Calculated properties

Rb2PtC2 [P-3m1], (11-20) surface, 8.2 Å film
functional: r²SCAN
ionisation energy: 2.30 eV